DFT results

Co3InSn2 (P6/mmm, hexagonal) (gap: HSE06) was studied in Meep, on PBEsol, where its mask ΔBF between two pitches equals 10.1 nm and its dense-line contrast of the mask equals 92.1 %.
Within Meep, on r²SCAN+rVV10, MgSnSb2 (I-42d, tetragonal) (gap: own) is found to have a mask ΔBF between two pitches of 14.2 nm and a dense-line contrast of the mask of 92.3 %.
La2Zn3Ge6 (Cmcm, orthorhombic) (gap: HSE06) was studied in Meep, on r²SCAN, where its mask ΔBF between two pitches equals 13.7 nm and its dense-line contrast of the mask equals 92.1 %.